compound; case; method; remark; result
neutral Sn–O bond hydrolysis in Sn(OH)3–OSn(OH)3 (SnO2 cluster model) in water; model with 3 extra explicit waters, bond hydrolysis in pure water; ωB97M-V/C-PCM//B3LYP-D4; "this method missed its lab check; the change with temperature is unreliable; the metal has fewer neighbors than in many solids, so may react far more easily than its film; the metal may hold too few waters; ωB97M-V's barriers on metals are below measured ones; forms with a further bridge, which can be much lower, were left out"; "log10 of the per-bond transition state theory rate in s⁻¹ at 80 °C in pure H2O 5.1; log10 of the per-bond transition state theory rate in s⁻¹ at 160 °C in pure H2O 6.5"
aqueous cleavage of the Si-N bond of Si(SiH3)(NH2)2-NHSiH3 (a cluster model of silicon-rich nitride) by water (helped by H3PO4); extra explicit waters: 3, etchant: 1 M, mechanism: associative; LC-ωPBE-D3(BJ)/SMD//B3LYP-D4; "this method missed its lab check; the change with temperature is unreliable; probably overstates the barrier, as another protonated group would leave first; ωB97M-V's Si-N barriers are far below those from measured etch rates"; "log10 of the Eyring rate constant per bond (s⁻¹) at 80 °C and 1 M etchant 3.5; log10 of the Eyring rate constant per bond (s⁻¹) at 160 °C and 1 M etchant 5.1"
Si-H bond cleavage in Si(SiH3)(OH)2-H (Si cluster model) by aqueous HF; extra explicit waters: 3, etchant: 1 M, mechanism: associative; DLPNO-CCSD(T)/CBS//B3LYP-D4 plus ωB97M-V/SMD solvation; "this method missed its lab check; the change with temperature is unreliable"; log10 of the Eyring rate constant per bond (s⁻¹) at 80 °C and 1 M etchant 0.7
Ge–O bond cleavage in Ge(OH)2F-OGe(OH)3 (a cluster model of GeO2) by HF2⁻ in aqueous solution; extra explicit waters: 3, etchant: 1 M, mechanism: associative; LC-ωPBE-D3(BJ)/SMD//B3LYP-D4; "this method missed its lab check; the change with temperature is unreliable"; log10 of the Eyring rate constant per bond (s⁻¹) at 80 °C and 1 M etchant 7.5
aqueous cleavage of the Si-H bond of Si(OH)-H on an edge of a ten-atom cage cut from silicon and capped with H, as on a (100) face (a cluster model of silicon) by HF; extra explicit waters: 3, etchant: 1 M, mechanism: associative; ωB97M-V/C-PCM//B3LYP-D4; "this method missed its lab check; the change with temperature is unreliable"; log10 of the Eyring rate constant per bond (s⁻¹) at 80 °C and 1 M etchant 0.7
W–O bond cleavage in WO2(OH)-OWO2OH (a cluster model of WO3) by OH⁻ in aqueous solution; with 3 extra water molecules treated explicitly, 1 mol L⁻¹ etchant, via hydrolysis; DLPNO-CCSD(T)/CBS//B3LYP-D4 plus ωB97M-V/SMD solvation; "this method missed its lab check; the change with temperature is unreliable; the metal has fewer neighbors than in many solids, so may react far more easily than its film; the metal may hold too few waters; ωB97M-V's barriers on metals are below measured ones; forms with a further bridge, which can be much lower, were left out"; log10 of the Eyring rate constant per bond (s⁻¹) at 80 °C and 1 M etchant 3.8
the aqueous cleavage of the Si-Ge bond of SiH2(OH)-Ge(SiH3)3 (a cluster model of SiGe) by HF; 3 further explicit waters, etchant at 1 mol/L, associative path; r2SCAN-D4/SMD//B3LYP-D4; "this method missed its lab check; the change with temperature is unreliable; ωB97M-V's barriers for Ge and SiGe are far above those from measured etch rates"; log10 of the Eyring rate constant per bond (s⁻¹) at 80 °C and 1 M etchant 4.1
H3O⁺-mediated Ga–P bond hydrolysis in GaCl2(H2O)–PH2 (GaP cluster model) in aqueous solution; with 3 extra water molecules treated explicitly, 1 mol L⁻¹ etchant, via hydrolysis; ωB97M-V/C-PCM//B3LYP-D4; "this method missed its lab check; the change with temperature is unreliable; the metal has fewer neighbors than in many solids, so may react far more easily than its film; the metal may hold too few waters; ωB97M-V's barriers on metals are below measured ones"; "log10 of the Eyring rate constant per bond (s⁻¹) at 80 °C and 1 M etchant 2.7; log10 of the Eyring rate constant per bond (s⁻¹) at 160 °C and 1 M etchant 2.6"
the aqueous cleavage of the Si-N bond of Si(OH)3-N(SiH3)2 (a cluster model of silicon nitride) by two HF; 3 further explicit waters, etchant at 1 mol/L, its parts already together, associative path; ωB97M-V/C-PCM//B3LYP-D4; "this method missed its lab check; the change with temperature is unreliable; ωB97M-V's Si-N barriers are far below those from measured etch rates"; base-10 logarithm of the per-bond Eyring rate in s⁻¹ at 80 °C and a pre-associated etchant concentration of 1 mol L⁻¹ 0.3
wet-etch reaction in which HCl in water breaks the Si-Si bond of silicon modeled as a Si(SiH3)(OH)2-SiH3 cluster; microsolvated by 3 additional H2O, c(preassociated etchant) = 1 mol/L, direct path without an adduct; DLPNO-CCSD(T)/CBS//B3LYP-D4 plus ωB97M-V/SMD solvation; "this method missed its lab check; the change with temperature is unreliable"; base-10 logarithm of the per-bond Eyring rate in s⁻¹ at 80 °C and a pre-associated etchant concentration of 1 mol L⁻¹ -5.5
the aqueous oxidation of the Ge-Si bond of Ge(SiH3)F2-SiH3 (a cluster model of SiGe) by peracetic acid; 3 further explicit waters, etchant at 1 mol/L, multistep oxidation; LC-ωPBE-D3(BJ)/SMD//B3LYP-D4; "this method missed its lab check; the change with temperature is unreliable; ωB97M-V's barriers for Ge and SiGe are far above those from measured etch rates"; log10 of the Eyring rate constant per bond (s⁻¹) at 80 °C and 1 M etchant -2.7
the aqueous cleavage of the Si-O bond of Si(OH)3-OH by HF; 2 further explicit waters, etchant at 1 mol/L, associative path; PBE0-D3(BJ)/SMD//B3LYP-D4; "this method missed its lab check; the change with temperature is unreliable"; log10 of the Eyring rate constant per bond (s⁻¹) at 80 °C and 1 M etchant 1.4
the aqueous oxidation of the Si-Sb bond of SiH2(OH)-SbH2 (a cluster model of antimony-doped silicon) by HO2⁻; 3 further explicit waters, etchant at 1 mol/L, multistep oxidation; ωB97M-V/C-PCM//B3LYP-D4; "this method missed its lab check; the change with temperature is unreliable"; log10 of the Eyring rate constant per bond (s⁻¹) at 80 °C and 1 M etchant 7.9
neutral In–O bond hydrolysis in In(OH)F(H2O)–OIn(OH)2(H2O) (In2O3 cluster model) in water; model with 3 extra explicit waters, bond hydrolysis in pure water; PBE0-D3(BJ)/SMD//B3LYP-D4; "this method missed its lab check; the change with temperature is unreliable; the metal has fewer neighbors than in many solids, so may react far more easily than its film; the metal may hold too few waters; ωB97M-V's barriers on metals are below measured ones; forms with a further bridge, which can be much lower, were left out"; "log10 of the per-bond transition state theory rate in s⁻¹ at 80 °C in pure H2O 6.6; log10 of the per-bond transition state theory rate in s⁻¹ at 160 °C in pure H2O 7.7"
F⁻-induced Ge–Si bond scission in the SiGe model cluster Ge(SiH3)3-SiH3 in water; with 3 extra water molecules treated explicitly, 1 mol L⁻¹ etchant, direct pathway involving no adduct; LC-ωPBE-D3(BJ)/SMD//B3LYP-D4; "this method missed its lab check; the change with temperature is unreliable; ωB97M-V's barriers for Ge and SiGe are far above those from measured etch rates"; log10 of the Eyring rate constant per bond (s⁻¹) at 80 °C and 1 M etchant -18.1
Si-C bond breaking in the Si(CH2SiH3)(OH)2-CH2SiH3 model cluster for SiC or SiCO (etch species: OH⁻, solvent: water); extra explicit waters: 3, etchant: 1 M, mechanism: associative; PBE0-D3(BJ)/SMD//B3LYP-D4; "this method missed its lab check; the change with temperature is unreliable"; log10 of the Eyring rate constant per bond (s⁻¹) at 80 °C and 1 M etchant -4.7
the aqueous oxidation of the Ge-Si bond of Ge(SiH3)(OH)2-SiH3 (a cluster model of SiGe) by HO2⁻; 3 further explicit waters, etchant at 1 mol/L, multistep oxidation; PBE0-D3(BJ)/SMD//B3LYP-D4; "this method missed its lab check; the change with temperature is unreliable; another path, with a much lower barrier, may be taken instead; ωB97M-V's barriers for Ge and SiGe are far above those from measured etch rates"; log10 of the Eyring rate constant per bond (s⁻¹) at 80 °C and 1 M etchant 7.2
aqueous-phase scission of the Si-C linkage by OH⁻ in the SiF3-CH3 cluster representing an organosilicate low-κ dielectric; extra explicit waters: 2, etchant: 1 M, mechanism: associative; ωB97M-V/C-PCM//B3LYP-D4; "this method missed its lab check; the change with temperature is unreliable"; log10 of the Eyring rate constant per bond (s⁻¹) at 80 °C and 1 M etchant -8.4
Ga–O bond cleavage in Ga(OH)2(H2O)-OGa(OH)2(H2O) (a cluster model of Ga2O3) by OH⁻ in aqueous solution; with 3 extra water molecules treated explicitly, 1 mol L⁻¹ etchant, via hydrolysis; LC-ωPBE-D3(BJ)/SMD//B3LYP-D4; "this method missed its lab check; the change with temperature is unreliable; the metal has fewer neighbors than in many solids, so may react far more easily than its film; the metal may hold too few waters; ωB97M-V's barriers on metals are below measured ones; forms with a further bridge, which can be much lower, were left out"; log10 of the Eyring rate constant per bond (s⁻¹) at 80 °C and 1 M etchant 8.4
Si–O bond cleavage in Si(OH)3-OSi(OH)3 (a cluster model of SiO2) by OH⁻ in aqueous solution; 1 further explicit water, etchant at 1 mol/L, associative path; PBE0-D3(BJ)/SMD//B3LYP-D4; "this method missed its lab check; the change with temperature is unreliable; with so few waters the separated reactants lie too high, so the etchant seems too reactive"; log10 of the Eyring rate constant per bond (s⁻¹) at 80 °C and 1 M etchant 4.1
Si–Si bond cleavage by water in the Si cluster model Si(OH)3-SiH3 in the aqueous phase; 3 additional explicit water molecules, pure water, associative mechanism; DLPNO-CCSD(T)/CBS//B3LYP-D4 plus ωB97M-V/SMD solvation; "this method missed its lab check; the change with temperature is unreliable"; "log10 of the per-bond transition state theory rate in s⁻¹ at 80 °C in pure H2O -5.1; log10 of the per-bond transition state theory rate in s⁻¹ at 160 °C in pure H2O -3.4"
Si–O bond cleavage in Si(OH)3-OSi(OH)3 (a cluster model of SiO2) by H3PO4 in aqueous solution; extra explicit waters: 3, etchant: 1 M, mechanism: associative; r2SCAN-D4/SMD//B3LYP-D4; "this method missed its lab check; the change with temperature is unreliable"; "log10 of the Eyring rate constant per bond (s⁻¹) at 80 °C and 1 M etchant 1.1; log10 of the Eyring rate constant per bond (s⁻¹) at 160 °C and 1 M etchant 1.2"
aqueous cleavage of the Si-Si bond of SiH2(OH)-SiH2PH2 (a cluster model of phosphorus-doped silicon) by F⁻; extra explicit waters: 3, etchant: 1 M, mechanism: associative; DLPNO-CCSD(T)/CBS//B3LYP-D4 plus ωB97M-V/SMD solvation; "this method missed its lab check; the change with temperature is unreliable"; log10 of the Eyring rate constant per bond (s⁻¹) at 80 °C and 1 M etchant 2.7
peracetic acid oxidation of the Ge-H bond of the germanium model cluster GeH(GeH3)F-H in water; 3 extra explicit H2O, [etchant] = 1 M, multistep oxidation pathway; ωB97M-V/C-PCM//B3LYP-D4; "this method missed its lab check; the change with temperature is unreliable; B3LYP-D4 and ωB97M-V disagree, so the saddle may be misplaced; probably too high, as this functional overestimates saddles with a long O-O bond; ωB97M-V's barriers for Ge and SiGe are far above those from measured etch rates"; log10 of the Eyring rate constant per bond (s⁻¹) at 80 °C and 1 M etchant -8.6